amorphous InGaZnO4 (cooled at 270 K/ps), O atom (bonded to 2 In and 1 Ga; 2.19 Å from the defect) at an O vacancy (charge 0; the missing O was bonded to 1 In and 2 Ga; nearest metals Ga at 1.7 Å, In at 2.0 Å, Ga at 2.1 Å, Ga at 3.0 Å and Zn at 3.3 Å)
functional: DFT-r2SCAN
remark: not checked against measurements; a learned potential made the glass; with the core hole its sign may differ
O 1s BE shift (initial state only) vs. mean O BE of the defect-free film: -0.18 eV
initial-state ΔBE(O 1s) vs. the same atom without the defect: -0.02 eV